Computed values

cesium iodide (No. 225), Se_I defect, 1/16 substitution by PBE => total magnetic moment per cell 1 Bohr magnetons, maximum local spin moment 0.902 Bohr magnetons
WMoO6 (No. 31) by PBE => reciprocal of the direction-averaged inverse hole effective mass 1.770 m_0